Computed values

According to r²SCAN, CuMoTi<sub>4</sub> (space group P4/mmm) has a Curie temperature of 21 K, a mean field temperature of 36 K and a Curie Weiss temperature of 36 K.
According to r²SCAN, trigonal Rb3LiCd2F9 (space group P-3m1) has a Curie temperature of 85 K.
According to r²SCAN, Bi<sub>2</sub>RhLa (space group P4/nmm) has a Curie temperature of 134 K.
According to r²SCAN, Hf6MnSe2 (space group P-62m) has a Curie temperature of 303 K.
At the r²SCAN level, SrRh(BO3)2 (space group R-3) shows a Curie temperature of 75 K, a mean field temperature of 111 K, a Curie Weiss temperature of 111 K, a magnon bandwidth of 86 meV, a spin wave stiffness of 172 meV Å² and an exchange stiffness of 0.61 pJ/m.
According to r²SCAN, AlVZr (space group Imma) has a Curie temperature of 752 K, a mean field temperature of 1180 K, a Curie Weiss temperature of -28 K and a magnon bandwidth of 485 meV.
According to r²SCAN, InNi<sub>9</sub>Y<sub>2</sub> (space group Cmmm) has a Curie temperature of 100 K.
According to r²SCAN, Zr<sub>2</sub>InBa<sub>3</sub>O<sub>9</sub> (space group P-3m1) has a Curie temperature of 67 K, a spin wave stiffness of 690 meV Å² and an exchange stiffness of 1.2 pJ/m.
According to r²SCAN, Sn<sub>2</sub>GaLa<sub>6</sub> (space group P-62m) has a Curie temperature of 491 K, a mean field temperature of 688 K, a Curie Weiss temperature of 674 K and a magnon bandwidth of 726 meV.
According to r²SCAN, LaIn2 (space group Imma) has a Curie temperature of 96 K, a mean field temperature of 133 K, a Curie Weiss temperature of 133 K, a spin wave stiffness of 502 meV Å² and an exchange stiffness of 0.91 pJ/m.
According to r²SCAN, VSbO<sub>2</sub> (space group C2/m) has a Curie temperature of 67 K, a mean field temperature of 106 K, a Curie Weiss temperature of 106 K and a magnon bandwidth of 44 meV.
In the lab, Ni0.5Zn0.5Fe2O4 (alloy, spinel, Fd-3m) shows a Curie temperature of 538 K (bulk, before ball milling; ferrimagnetic Néel temperature). According to r²SCAN, ZnNiFe4O8 (space group R3m) has a Curie temperature of 410 K, a spin wave stiffness of 144 meV Å² and an exchange stiffness of 4.7 pJ/m.